Simulation summary

Task: estimate the r²SCAN result for Au4MnHf (space group No. 12).
Answer: ρλ along the worst axis 27.6 ×10⁻¹⁶ Ω m² and spin polarization of the current 24 %

Q: What does r²SCAN give for Ni2Zn (space group C2/m)?
A: The ρλ along the worst axis is 12.2 ×10⁻¹⁶ Ω m² and the spin polarization of the current is 58 %.

Q: What does r²SCAN give for Al9Rh2La3 (space group No. 71)?
A: The ρλ along the worst axis is 38.1 ×10⁻¹⁶ Ω m².

Task: estimate the r²SCAN result for Y3Ru2Ga4 (space group C2/m).
Answer: ρλ along the worst axis 38.8 ×10⁻¹⁶ Ω m²

Task: estimate the r²SCAN result for Ag2Zr (space group No. 191).
Answer: ρλ along the worst axis 12.1 ×10⁻¹⁶ Ω m²

Task: estimate the r²SCAN result for HfAgZn (space group P4/nmm).
Answer: ρλ along the worst axis 15.7 ×10⁻¹⁶ Ω m²

Q: What does r2SCAN+rVV10 give for Bi2GaCa2 (space group No. 36)?
A: The ρλ along the worst axis is 877 ×10⁻¹⁶ Ω m².

Task: estimate the r²SCAN result for AgCu3Y4 (space group No. 47).
Answer: ρλ along the worst axis 13.4 ×10⁻¹⁶ Ω m²

Q: What does r²SCAN give for Nb5Si2As (space group No. 140)?
A: The ρλ along the worst axis is 13.4 ×10⁻¹⁶ Ω m².

Q: What does r²SCAN give for Ga12NiY2 (space group No. 125)?
A: The ρλ along the worst axis is 54.8 ×10⁻¹⁶ Ω m².

Q: What does r²SCAN give for Mo6VTi2 (space group No. 12)?
A: The ρλ along the worst axis is 12.3 ×10⁻¹⁶ Ω m² and the spin polarization of the current is 9 %.

Task: estimate the r²SCAN result for Sc4Ru2CuZn (space group R-3m).
Answer: ρλ along the worst axis 11.9 ×10⁻¹⁶ Ω m²